Na$_{2}$LiMgB$_{6}$C$_{6}$ [Cm] / linear response in r2SCAN / λ 0.89
Zr$_{6}$TaN$_{8}$ [Fm$\bar{3}$m] / linear response in r2SCAN / λ 0.72
HoYRu$_{2}$B$_{4}$ [Pmn2$_{1}$] / linear response in r2SCAN / λ 1.17
In$_{3}$S$_{4}$ [Cmmm] / linear response in r2SCAN / λ 0.36
ZrB$_{12}$ [Fm$\bar{3}$m] / linear response in PBEsol / λ 0.57
BeNbTe [Cmcm] / linear response in PBEsol / λ 0.93
LiMg$_{5}$B$_{10}$C$_{2}$ [Amm2], spin-orbit: if heavy / linear response in r2SCAN / λ 0.40
Sc3SeS2 [P-3m1], spin-orbit: if heavy / linear response in r2SCAN / λ 0.83
HfZrN$_{2}$ [P4/mmm] / linear response in r2SCAN / λ 0.88
Cu7Ag [Pmmm] / linear response in r2SCAN / λ 0.13
ScNb$_{4}$C$_{4}$H [I4/m], spin-orbit: if heavy / linear response in r2SCAN / λ 0.81
Sc$_{2}$TiC$_{3}$ [P$\bar{3}$m1], spin-orbit: if heavy / linear response in r2SCAN / λ 0.52
TbYSe$_{2}$ [R$\bar{3}$m] / linear response in PBEsol / λ 0.73
Tb4As3 [I-43d] / linear response in r2SCAN / λ 0.81
CoNiP$_{6}$ [C2/m], spin-orbit: if heavy / linear response in r2SCAN / λ 0.49
tetragonal CoCu5AgBe3 [P4mm], spin-orbit: if heavy / linear response in r2SCAN / λ 0.22
Ti$_{4}$NbC$_{3}$N$_{2}$ [Immm] / linear response in r2SCAN / λ 0.59
BaZn5 [P6/mmm], spin-orbit: if heavy / linear response in r2SCAN / λ 0.70
Pd2Ga3Ge [P-4m2], spin-orbit: if heavy / linear response in r2SCAN / λ 0.74
V$_{2}$RuSi [P4$_{1}$22], spin-orbit: if heavy / linear response in r2SCAN / λ 0.48
Nd$_{7}$Th [Fm$\bar{3}$m] / linear response in r2SCAN / λ 1.11
Ti$_{2}$Nb$_{2}$CN$_{3}$ [R$\bar{3}$m], spin-orbit: if heavy / linear response in r2SCAN / λ 0.96
KLiC12 [P6/mmm], spin-orbit: if heavy / linear response in r2SCAN / λ 0.56
CoNi3P8 [R-3], spin-orbit: if heavy / linear response in r2SCAN / λ 0.51